La3ScSb5 (P63/mcm, No. 193) by r2SCAN+rVV10 => plasma frequency 3.64 eV, rms Fermi velocity 7.09 ×10⁵ m/s, resistivity times mean free path 28.3 ×10⁻¹⁶ Ω m², lowest plasma frequency 2.29 eV, highest plasma frequency 5.41 eV, resistivity times mean free path along best axis 13.7 ×10⁻¹⁶ Ω m²
MnNi6Zn (P-6m2, No. 187) by r2SCAN => site moments (Mn) 3.56 μB, site moments (Zn) -0.04 μB
Mg2In3Ga4 (C2/c, No. 15) by r2SCAN => states at the Fermi level 0.37 per eV per atom
InCr3Te3 (P63/m, No. 176) by r2SCAN => electron effective mass 0.49 electron masses
Na2Mn2TiSe6 (C2/m, No. 12) by r2SCAN shifted to the HSE06 gap => refractive index at 589 nm (at 19° from a) 2.37, refractive index at 589 nm (at 20° from b) 3.22, refractive index at 589 nm (nearly perpendicular to the ab plane) 3.01
Y3AgN (Imma, No. 74) by r2SCAN => mean interband ε2 from 800 to 2500 nm 16
Y4N3 (I4/mmm) by r2SCAN => states at the Fermi level 0.29 per eV per atom
C16H12Cl2CoN8 (P-1, No. 2) by r2SCAN+rVV10 => formation energy 0.03 eV per atom
C13H14AgF3N2O5S (P-1) by r2SCAN+rVV10 => volume 10.2 Å³ per atom
YZr4Zn5 (P4/mmm, No. 123) by r2SCAN => elastic constant (C11) 139 GPa, elastic constant (C12) 80.8 GPa, elastic constant (C13) 84.0 GPa, elastic constant (C33) 140 GPa, elastic constant (C44) 69.9 GPa, elastic constant (C66) 70.8 GPa
C5H11Cl2NO2PtS (P1, No. 1) by r2SCAN with spin–orbit coupling => valence spin splitting 21 meV, valence spin splitting coefficient α 0.15 eV Å, conduction spin splitting 0.00 meV
NaLiGeBr4 (Imma, No. 74) by r2SCAN+rVV10 => electron density of states mass 1.1 m_e, effective density of conduction states at 300 K 2.8e+19 per cm³, distance to the next conduction band 0.68 eV, hole mass 1.3 m_e, hole density of states mass 1.7 m_e, effective density of valence states at 300 K 5.6e+19 per cm³